DFT results

| crystal | space group | system | method | remark | A$_{iso}$(⁶⁹Ga) [MHz] | ⁶⁹Ga anisotropic hyperfine parameter b (A∥ = a + 2b) [MHz] |
|---|---|---|---|---|---|---|
| GaN | - | Be-for-Ga substitution, charge 0, spin 1/2, about C3v symmetry, nucleus: Ga with 4 N at 1.95 to 1.97 Å, 5.13 Å from the atom with the most spin, mean of 3 alike | PBEsol on HSE06 geometries | the isotropic part lacks core polarization | -6.73 | 2.02 |
| β-Ga2O3 | C2/m | F on O's site next to Fe on Ga's site, charge +1, spin 5/2, on the O site with 3 Ga at a mean 1.91 Å and the Ga site with 6 O at a mean 2.00 Å, about C1 symmetry, nucleus: Ga with 4 O at 1.83 to 1.86 Å, 3.35 Å from the atom with the most spin | HSE06 | the isotropic part lacks core polarization | 6.47 | 0.88 |